Computed values

- amorphous In-Ga-Zn oxide (In:Ga:Zn = 2:3:1), In atom (bonded to 6 O at 2.11 to 2.29 Å), defect-free, quenched sample 3: DFT (r2SCAN) (remark: such values missed their lab check, which had only other elements; a learned potential made the glass) ¹¹⁵In NQCC (C_Q) -156 MHz, asymmetry ηQ of the quadrupole coupling tensor 0.73
- single Si vacancy in the near-interface region of Al2O3 on (001)-oriented Si, 4.6 Å into the Si from interface 2, the lower (001) face of Si against Al2O3, at a site bonded to 4 Si, Fermi level at the VBM of Si, against Si: HISS (remark: one site in one model; a nearby site is lower; a lower state of another sort isn't counted; not converged with the cell's size; not checked against measurements) E^f (q = -2) 6.42 eV
- layer of Zr atoms on the Al-terminated (110) facet of D0₂₃-type ZrAl3, 1.47 nm² cell: rev-vdW-DF2 (remark: lies above a mixture of thinner and denser layers in rev-vdW-DF2) work function Φ at 6.8 nm⁻² 3.72 eV, layer-averaged Bader charge of the adsorbates at a surface density of 6.8 nm⁻² 0.40 e, work function Φ at 8.2 nm⁻² 3.91 eV, layer-averaged Bader charge of the adsorbates at a surface density of 8.2 nm⁻² 0.37 e
- reaction CH3NC(CH3)NCH2* + O* → CH3NC(CH3)NCH* + OH* on the Cu(111) surface: RPBE//rev-vdW-DF2 activation barrier from reactants adsorbed at infinite separation 0.75 eV
- Sb3/Ir(111), unreacted with the surface: DFT-PBEsol (remark: the same calculation in r2SCAN+rVV10 missed its lab check) E(heaped or upright) − E(flat-lying) 3.23 eV
- reaction Ti(N(CH3)2)2Cl2* → Ti(N(CH3)2)2Cl* + Cl* on Si-terminated C54-TiSi2(111) precovered with 8.8 Si per nm², 1.36 nm² cell: harmonic transition-state theory on rev-vdW-DF2 (remark: this method missed its lab check on clean surfaces' barriers; DFT didn't follow the whole path; may be too fast, as any rise to the separated fragments isn't counted) log10(kf/s⁻¹) at 200 °C 8.2, log10(kf/s⁻¹) at 300 °C 9.2, log10(kf/s⁻¹) at 400 °C 9.9, log10 γ at 300 °C, γ = reaction probability per gas-surface collision -3.1
- Si–O bond-breaking reaction of SiF3-OSn(OH)3 (a molecular model of tin silicate) with HF and H3O⁺ acting together in water, 3 further explicit waters, etchant at 1 mol/L, its parts already together, associative path: ωB97M-V/SMD//B3LYP-D4 (remark: this method missed its lab check; the metal has fewer neighbors than in many solids, so may react far more easily than its film; the metal may hold too few waters; forms with a further bridge, which can be much lower, were left out) gas-phase ΔEel part of the activation Gibbs energy at 25 °C 43.2 kJ/mol, implicit-solvent correction to the activation free energy at 25 °C -11.0 kJ/mol, ZPE contribution to ΔG‡ at 25 °C -0.7 kJ/mol, thermal enthalpy contribution to ΔG‡ at 25 °C -0.5 kJ/mol, entropy term (-TΔS) of the free energy barrier at 25 °C -0.4 kJ/mol
- C [Fd-3m], Be on C's site next to O on C's site, charge -1, spin 1/2, about Cs symmetry, nucleus: C with 4 C at 1.49 to 1.55 Å, 1.49 Å from the atom with the most spin: r²SCAN on HSE06 geometries (remark: in a test radical the isotropic part was over 25% off the all-electron value) ¹³C Fermi contact term a -27.8 MHz, dipolar ¹³C hyperfine coupling constant T (A∥ = a_iso + 2T) 1.00 MHz
- HNMe2 adsorbed on fluorinated α-Al2O3(1-102), with 8.2 terminal F and 8.2 bridging F per nm², coverage 0.82 per nm², intact: r²SCAN+rVV10 (remark: the surface is metastable, as it has a lower form; a bond of the surface opens) adsorbate net charge from Bader analysis 0.09 e, ΔE_vac on adsorption -2.54 eV
- (0001) face of ruthenium with 25% of its hcp hollows filled by oxygen in a 2×2 superstructure, C atom (bonded to H, 2 C and Pt) of intact adsorbed Pt(MeCp)Me3, coverage 0.99 per nm²: r²SCAN ΔSCF on r²SCAN+rVV10 geometries (remark: not checked against measurements; partly dissociated, with a bond stretched by over 18%) core-level C 1s binding-energy shift (relative to C bonded to H, 2 C and Pt in gaseous Pt(MeCp)Me3, 1.41, 1.43 and 2.33 Å from its heavy neighbours, after adding the adsorbate-free surface's work function) -1.46 eV, initial-state part of the C 1s shift (relative to C bonded to H, 2 C and Pt in gaseous Pt(MeCp)Me3, 1.41, 1.43 and 2.33 Å from its heavy neighbours, after adding the adsorbate-free surface's work function) 1.13 eV, final-state (screening) part of the C 1s shift (relative to C bonded to H, 2 C and Pt in gaseous Pt(MeCp)Me3, 1.41, 1.43 and 2.33 Å from its heavy neighbours, after adding the adsorbate-free surface's work function) -2.59 eV
- monoclinic HfO2 [P21/c], F on O's site next to La on Hf's site, charge -1, spin 1/2, on the O site with 3 Hf at a mean 2.08 Å, about C1 symmetry, nucleus: F with 2 Hf at 2.12 to 2.20 Å, 1 La at 2.34 Å and 1 O at 2.42 Å, part of the defect, 2.12 Å from the atom with the most spin: DD-PBE0 on HSE06 geometries (remark: this charge is never the stable one) ¹⁹F isotropic hfc constant 13.3 MHz, anisotropic hf coupling A_aniso of ¹⁹F (A∥ = A_iso + 2A_aniso) 6.24 MHz, atomic spin population (Voronoi partitioning) 0.011 electrons
- Y_i in amorphous Ta3N5, Fermi level at mid-gap: DD-PBE0 on r²SCAN geometries (remark: not checked against measurements; a learned potential made the glass) equilibrium charge state 3 e
- hexagonal La2O3 [P-3m1, no. 164], point defect Sn_La, net spin 0 μB at charge +1 and 1 μB at charge 0, in a metastable form at charge +1: DD-r²SCAN (remark: one charge is never the lowest (negative U); the host also self-traps holes; such values missed their lab check) vertical emission energy for radiative hole capture at charge state 0 1.95 eV, vertical optical transition energy for hole ionization at q = +1 4.81 eV
- perovskite SrZrO3 with 2 Ta substituting for Zr and 1 Sr vacancy per 8 formula units, lowest arrangement found, stress-free, space group P1, pseudocubic axes a ≤ b ≤ c, single domain at 0 K and fixed strain: DFT-PBEsol (remark: the same calculation in r2SCAN+rVV10 missed its lab check; the cell is polar, so this may be a frozen ferroelectric's response) ⟨εs⟩ 45.8, static εr (E ∥ a) 46.9, static relative permittivity along the b axis 47.6, total (ionic + electronic) dielectric constant in the c direction 42.8
- non-crystalline La2Hf2O7, reaction La-O + NH3 → La-NH2 + H-O of one molecule with one La-O bond, at one 2.55 Å bond picked as typical, with the attacked La bonded to 8 O, and the leaving O to 1 Hf and 3 La at angles of 101°, 111° and 115° to the bond: r²SCAN+rVV10 (remark: this method missed its lab check on reaction energies; a learned potential made the glass; other bonds change too; the search is unsure in glasses with a metal; the attacked bond doesn't fully break; includes a lasting rearrangement of the glass) change in Gibbs free energy on reaction at 1 bar per gaseous species and 25 °C 1.72 eV, change in Gibbs free energy on reaction at 1 bar per gaseous species and 400 °C 2.30 eV, change in Gibbs free energy on reaction at 1 bar per gaseous species and 900 °C 3.03 eV
- low quartz (SiO2), N_O–Na_i complex, charge +1, spin 1/2, about C1 symmetry, nucleus: Si with 3 O at 1.60 to 1.61 Å and 1 N at 1.73 Å, 1.73 Å from the atom with the most spin: DD-PBE0 on HSE06 geometries atomic spin population (Voronoi partitioning) 0.005 electrons
- tetragonal rutile SnO2, In_Sn–In_Sn complex, charge 0, spin 1, about Cs symmetry, nucleus: In with 6 O at 2.07 to 2.23 Å, part of the defect, 2.23 Å from the atom with the most spin: DD-PBE0 on HSE06 geometries (remark: the isotropic part lacks core polarization) ¹¹⁵In isotropic hyperfine constant -30.5 MHz, ¹¹⁵In dipolar hyperfine coupling T (A∥ = A_iso + 2T) -0.74 MHz
- initially bare Ag(111), after adsorbing 3.5 N per nm², removal of one surface atom as Ag(g), 0.86 nm² cell: RPBE//r²SCAN+rVV10 (remark: not checked against measurements; a rebuilt layer, which a real surface needn't reach; an upper bound; r2SCAN+rVV10's magnetism here may be an artefact) removal energy at the easiest site found, with any ligands taken from the surface 1.87 eV
- amorphous In-Ga-Zn-O (In:Ga:Zn = 4:1:1), Ga atom (bonded to 4 O; 3.81 Å from the defect) at interstitial H (charge -1; as a hydroxyl; nearest metals Zn at 2.4 Å, In at 2.7 Å, In at 3.1 Å, Ga at 3.1 Å and Ga at 3.2 Å): DFT (r2SCAN) (remark: such values missed their lab check; a learned potential made the glass; it may ionize in a larger cell; metals trap two of the electrons, and in HSE06 such forms are almost never as stable as charge +1; includes a lasting rearrangement of the glass) ⁷¹Ga C_Q 17.8 MHz, asymmetry ηQ of the quadrupole coupling tensor 0.67
- a-Hf0.5Zr0.5O2-coated a-SiO2, O atom (bonded to 3 Zr at 2.00 to 2.22 Å; 2.2 Å from the defect's centre; 5.2 Å into the amorphous Hf0.5Zr0.5O2 from the interface) at an O vacancy (charge -2; 5.6 Å into the amorphous Hf0.5Zr0.5O2 from the interface) in a stack: HSE06 ΔSCF (remark: atoms' shifts narrowly missed their lab check; one small model of the interface; includes a wider rearrangement of the stack) defect-induced shift in the O 1s binding energy of the same atom -0.56 eV
- AsH3 adsorbed on hydroxylated bixbyite In2O3(111) with 3.4 × 10¹⁴ bridging OH per cm², coverage 0.56 per nm², intact: HSE06-D3//r²SCAN+rVV10 (remark: not checked against measurements) E_slab+ads − E_slab − E_ads,free -0.66 eV
- non-crystalline GeS2, one Ne atom, at one cell's bottleneck, in a ring of 9 Ge and 9 S atoms, centred 2.63 Å from the nearest atom of the undisturbed glass, closest contact Ne to S 2.94 Å, at the transition state: r²SCAN+rVV10 (remark: a learned potential made the glass) Bader atomic charge Q(Ne) -0.04 e, displacement of the most displaced atom of the amorphous host 0.32 Å, strain energy stored in the glass 0.07 eV
- gas-phase ligand exchange between MoHF5 and SiH4 to form MoH2F4 and SiH3F: r²SCAN-D4//ωB97X-D3(BJ) (remark: not checked against measurements; a lower saddle may exist) H(TS) − H(separated reactants) at 298 K on the singlet (S = 0) surface 53.1 kJ/mol
- ordered In0.5Al0.5P [P-4m2, no. 115], point defect Cr_In, with the pure elements as reservoirs: r²SCAN with HSE06 band edges (remark: not checked against measurements) formation energy ΔEf with the Fermi level at the center of the bandgap 1.10 eV, thermodynamically stable charge state at EF = E_VBM + Eg/2 0.00 e
- ordered In0.25Al0.75As [P-43m, no. 215], point defect F_i, an ordered alloy: DD-RSH-CAM (remark: a lower state may be missing; this method missed its lab check) highest stable charge state 1 e, lowest thermodynamically stable charge state -1 e
- 4H-SiC [P63mc, no. 186], Al replacing Si next to vanadium replacing Si, 4H polytype, charge -1, spin 1/2, on the hexagonal site of Si and the quasi-cubic site of Si, about Cs symmetry, nucleus: Al with 4 C at 1.97 to 2.00 Å, part of the defect, 3.09 Å from the atom with the most spin: hybrid DFT (HSE06) (remark: the isotropic part lacks core polarization) ²⁷Al isotropic hyperfine coupling constant -1.91 MHz, ²⁷Al dipolar hyperfine coupling b (A∥ = a_iso + 2b) -0.70 MHz
- the reaction MoH2Cp2* → MoHCp2* + H* on Si-terminated tetragonal MoSi2(112) precovered with 15.7 Si per nm², 1.65 nm² cell: rev-vdW-DF2 (remark: the surface itself rearranges; the layer rearranges into a lower form than its reference; the search may have missed a lower arrangement of the layer; the layer is metastable) magnitude of the TS imaginary frequency with the slab atoms held fixed 792 cm⁻¹, net adsorbate charge at the transition state from Bader analysis -0.03 e
- reaction AlH3(N(CH3)3)* → AlH2(N(CH3)3)* + H* on Al/Ni-terminated NiAl(110) precovered with 1.2 iPr-dad per nm², 1.64 nm² cell, iPr-dad: 1,4-diisopropyl-1,4-diazabutadiene: rev-vdW-DF2 (remark: this method missed its lab check on clean surfaces' barriers; the clean surface's cell may differ in width) transition-state destabilisation relative to the clean surface, both energies referenced to the gas (positive = less stable) 0.14 eV
- MoN [Pnma], Re migration by the vacancy mechanism, on Mo's site, paired with a vacancy of Mo, axes b < c < a, rich limits set by the pure elements or spontaneous vacancies, ignoring other compounds: DFT (r2SCAN) (remark: this method missed its lab check; the perfect host can distort, which makes this less sure; diffusion in real samples may be far faster) diffusion activation energy at the equilibrium vacancy concentration under Mo-rich conditions 3.54 eV, diffusion activation energy at the equilibrium vacancy concentration under N-rich conditions 2.51 eV
- NH2/NH-terminated β-Si3N4(0001) (6.0 NH2 nm⁻², 6.0 NH nm⁻²), band of the rock of CH3 bonded to N (the 3rd highest in wavenumber of 3 such; 4 modes per cell) at the reacting site before the step N-Hf(NH2)(NMe2)2* + NH3 → N-Hf(NH2)2(NMe2)* + HNMe2 (earlier: Hf(NMe2)4 binds at N-H and loses NMe2 as HNMe2, then NH3 replaces the grafted group's NMe2 with NH2, releasing HNMe2), 1.5 nm² cell: DFT-PBEsol (remark: such values missed their lab check in r2SCAN+rVV10) intensity-weighted average harmonic wavenumber 1035 cm⁻¹
- gas-phase dissociative electron attachment e⁻ + Zr(NHtBu)(OMe)3 → Zr(NHtBu)(OMe)2 + OCH3⁻: ωB97M-V//ωB97X-D3(BJ) (remark: not checked against measurements) Eth (thermochemical, 0 K) 3.38 eV
- RuO4 on an otherwise clean Ni(111) surface, coverage 1.20 per nm², intact: vdW-DF2 (remark: the same calculation in r2SCAN+rVV10 missed its lab check) E_slab+ads − E_slab − E_ads,free -3.19 eV